compound, symmetry, case, functional, calculated E_g [eV]
CuLiBr₂, "P4̄m2, tetragonal", -, B3PW91, 3.00
ZnCa₃F₈, "Cmmm, orthorhombic", -, GW (G0W0 from PBE), 8.36
ScCu2GaO4, P-3m1, at 6 GPa, GW (G0W0 from PBE), 2.41
ordered Mg₀.₅Hg₀.₅Se, "R3m, rhombohedral", at p = 4.5 GPa, GLLB-SC, 1.19